Computed values

DFT-r2SCAN gives interstitial C (C_i) in 4H-SiC (4H polytype, charge +2, Cs symmetry, local vibrational mode: the 2nd highest of 2, an asymmetric Si-C-Si stretch, in a phonon gap) a KE(defect C)/KE(mode) of 0.42, a squared amplitude of the normalized mass-weighted eigenvector on a Si atom 1.87 Å from the defect C of 0.14, a squared amplitude of the normalized mass-weighted eigenvector on a Si atom 1.89 Å from the defect C of 0.08, a fractional contribution to the mode kinetic energy from a C atom in the neighbourhood of the defect of 0.06 and an inclination to the c axis of the motion of the carbon atom in the defect of 36 deg.